Formula	Space group	System	Theory	Remark	Result	experiment
F6TiV	I4/mmm	-	r2SCAN meta-GGA	-	mass density 2.980 g/cm³; mean nearest-neighbor separation 1.911 Å; cell length a 5.513 Å; c-axis length 7.804 Å; average Ti-site bond length (6 nearest neighbors) 1.898 Å	-
Se7TeTi4	P3m1	-	r²SCAN+D3(BJ)	-	mass density 5.374 g/cm³; mean nearest-neighbor separation 2.562 Å; cell length a 3.554 Å; c-axis length 24.63 Å; average Ti-site bond length (6 nearest neighbors) 2.573 Å	-
FeO4Rh	I41md	-	GGA-PBEsol	-	mass density 6.535 g/cm³; mean nearest-neighbor separation 1.861 Å; cell length a 6.189 Å; c-axis length 5.911 Å; average Rh-site bond length (6 nearest neighbors) 1.938 Å	-
Ag2Al3	I4/mmm	-	r2SCAN meta-GGA	-	mass density 5.869 g/cm³; mean nearest-neighbor separation 2.668 Å; cell length a 3.522 Å; c-axis length 13.54 Å; average Ag-site bond length (14 nearest neighbors) 3.016 Å	-
Ga2Mn3Si	Cmmm	-	r2SCAN meta-GGA	-	mass density 7.158 g/cm³; mean nearest-neighbor separation 2.599 Å; cell length a 3.754 Å; lattice parameter b 11.21 Å; c-axis length 3.664 Å; average Ga-site bond length (12 nearest neighbors) 2.635 Å	-
BaCuInSeTe2	Cmc21	-	r2SCAN meta-GGA	-	mass density 6.165 g/cm³; mean nearest-neighbor separation 2.728 Å; cell length a 4.326 Å; lattice parameter b 14.12 Å; c-axis length 11.46 Å; average In-site bond length (6 nearest neighbors) 2.955 Å	-
Mg5Mn2Se3Te4	R3m	-	HSE06 hybrid DFT	-	mass density 3.847 g/cm³; mean nearest-neighbor separation 2.661 Å; cell length a 4.400 Å; c-axis length 75.61 Å; average Mn-site bond length (4 nearest neighbors) 2.719 Å	-
SbSrTi	I4/mmm	-	r2SCAN meta-GGA	-	mass density 5.136 g/cm³; mean nearest-neighbor separation 3.031 Å; cell length a 4.388 Å; c-axis length 17.28 Å; average Ti-site bond length (8 nearest neighbors) 3.010 Å	-
Br3Cs	R-3m	-	HSE06 hybrid DFT	-	mass density 2.579 g/cm³; mean nearest-neighbor separation 2.828 Å; cell length a 5.999 Å; c-axis length 23.10 Å; average Cs-site bond length (6 nearest neighbors) 3.704 Å	-
Ag2HgSSiTe3	Cm	-	GGA-PBEsol	-	mass density 6.339 g/cm³; mean nearest-neighbor separation 2.451 Å; cell length a 8.867 Å; lattice parameter b 8.650 Å; c-axis length 7.277 Å; β angle of the conventional unit cell 126.2 degrees	-
RbMoO3Cl	P21/m	-	r2SCAN meta-GGA	-	mass density 3.190 g/cm³; mean nearest-neighbor separation 2.229 Å; cell length a 6.283 Å; lattice parameter b 3.832 Å; c-axis length 11.88 Å; β angle of the conventional unit cell 105.3 degrees	-
CdPtSi	Pnma	-	r2SCAN meta-GGA	-	mass density 11.00 g/cm³; mean nearest-neighbor separation 2.563 Å; cell length a 6.646 Å; lattice parameter b 3.872 Å; c-axis length 7.877 Å; average Cd-site bond length (16 nearest neighbors) 3.150 Å	-
Bi2CoHf3Zr3	P-62m	-	r2SCAN meta-GGA	-	mass density 10.99 g/cm³; mean nearest-neighbor separation 2.824 Å; cell length a 7.843 Å; c-axis length 3.647 Å; average Co-site bond length (6 nearest neighbors) 2.573 Å	-
Sn3Se2Te	P2/m	-	r2SCAN meta-GGA	-	mass density 6.132 g/cm³; mean nearest-neighbor separation 3.042 Å; cell length a 7.518 Å; lattice parameter b 4.344 Å; c-axis length 10.64 Å; β angle of the conventional unit cell 90.08 degrees	-
TeZn	-	-	GGA-PBEsol	-	mass density 5.767 g/cm³; mean nearest-neighbor separation 2.623 Å; cell length a 6.057 Å; average Zn-site bond length (4 nearest neighbors) 2.623 Å	density = 5.72 g/cm³ (zincblende, 300 K), a = 6.1 Å (bulk)
CdSe3Zn2	Cmc21	-	r2SCAN meta-GGA	-	mass density 5.387 g/cm³; mean nearest-neighbor separation 2.489 Å; cell length a 12.34 Å; lattice parameter b 7.132 Å; c-axis length 6.727 Å; average Se-site bond length (4 nearest neighbors) 2.525 Å	-
Ru9Ir	P-6m2	-	r2SCAN meta-GGA	-	mass density 13.43 g/cm³; mean nearest-neighbor separation 2.641 Å; cell length a 2.711 Å; c-axis length 21.41 Å; average Ir-site bond length (12 nearest neighbors) 2.705 Å	-
Cr3Si	Fm-3m	-	r2SCAN meta-GGA	doubtful	mass density 6.336 g/cm³; mean nearest-neighbor separation 2.502 Å; cell length a 5.779 Å; average Cr-site bond length (8 nearest neighbors) 2.502 Å	Cr3Si (cubic, Pm-3n): density = 6.45 g/cm³ (theoretical density)
Mo2PtSi2	C2/m	-	r2SCAN meta-GGA	-	mass density 10.11 g/cm³; mean nearest-neighbor separation 2.422 Å; cell length a 9.811 Å; lattice parameter b 3.901 Å; c-axis length 8.668 Å; β angle of the conventional unit cell 118.6 degrees	-
LaN2OTa	P3221	-	HSE06 hybrid DFT	-	mass density 9.178 g/cm³; mean nearest-neighbor separation 2.092 Å; cell length a 5.726 Å; c-axis length 6.957 Å; minimum distance from Ta to any other atom 1.956 Å	-
CoGaRhTi	I-4m2	-	GGA-PBEsol	-	mass density 8.924 g/cm³; mean nearest-neighbor separation 2.565 Å; cell length a 4.190 Å; c-axis length 5.922 Å; average Ga-site bond length (8 nearest neighbors) 2.565 Å	-
As4CaCd5	P-3m1	-	r2SCAN meta-GGA	-	mass density 6.285 g/cm³; mean nearest-neighbor separation 2.779 Å; cell length a 4.385 Å; c-axis length 14.31 Å; mean first-shell distance ⟨R⟩ for the Cd site 2.819 Å	-
F6GeMn	P-1	-	GGA-PBEsol	-	mass density 3.777 g/cm³; mean nearest-neighbor separation 1.851 Å; cell length a 5.212 Å; lattice parameter b 5.214 Å; c-axis length 5.423 Å; average Ge-site bond length (6 nearest neighbors) 1.817 Å	-
HfS8W2	P-3m1	-	rev-vdW-DF2	-	mass density 4.837 g/cm³; mean nearest-neighbor separation 2.215 Å; cell length a 7.211 Å; c-axis length 6.118 Å; mean first-shell distance ⟨R⟩ for the S site 2.200 Å	-
INdO	P4/nmm	-	rev-vdW-DF2	-	mass density 6.454 g/cm³; mean nearest-neighbor separation 2.683 Å; cell length a 4.046 Å; c-axis length 9.025 Å; average Nd-site bond length (4 nearest neighbors) 2.323 Å	a = 4.056, c = 9.183 Å (PbFCl type)
GeMg2O4	I4/mmm	-	HSE06 hybrid DFT	-	mass density 4.305 g/cm³; mean nearest-neighbor separation 1.854 Å; cell length a 3.670 Å; c-axis length 10.61 Å; average Mg-site bond length (9 nearest neighbors) 2.444 Å	GeMg2O4 (olivine, Pnma): density = 4.018 g/cm³ (298 K)
MgPb2Se4Zn	I-4	-	GGA-PBEsol	-	mass density 5.575 g/cm³; mean nearest-neighbor separation 2.592 Å; cell length a 6.465 Å; c-axis length 11.69 Å; average Se-site bond length (4 nearest neighbors) 2.729 Å	-
C2GeSi	R3m	-	r2SCAN meta-GGA	-	mass density 4.223 g/cm³; mean nearest-neighbor separation 1.849 Å; cell length a 2.901 Å; c-axis length 40.38 Å; average C-site bond length (4 nearest neighbors) 1.774 Å	-
F5Pb2Tl	I4/mmm	-	rev-vdW-DF2	-	mass density 7.955 g/cm³; mean nearest-neighbor separation 2.427 Å; cell length a 4.702 Å; c-axis length 13.48 Å; average Tl-site bond length (12 nearest neighbors) 3.092 Å	-
Al3As6Ga4Sb	R3m	-	HSE06 hybrid DFT	-	mass density 4.646 g/cm³; mean nearest-neighbor separation 2.471 Å; cell length a 4.065 Å; c-axis length 69.76 Å; average Sb-site bond length (4 nearest neighbors) 2.589 Å	-
Au5NaZn	I-4m2	-	r2SCAN meta-GGA	-	mass density 13.85 g/cm³; mean nearest-neighbor separation 2.777 Å; cell length a 6.959 Å; c-axis length 5.316 Å; average Na-site bond length (12 nearest neighbors) 3.190 Å	-
Ag3AsO4	P-43n	-1% biaxial strain in the (001) plane	r2SCAN meta-GGA	-	mass density 6.666 g/cm³; mean nearest-neighbor separation 1.950 Å; shortest center-to-vertex distance in the O coordination polyhedron 1.710 Å; maximum first-shell O–neighbour separation r_max 1.710 Å; strain along the (001) plane normal 1.359 %	unstrained Ag3AsO4 (P-43n): density = 6.657 g/cm³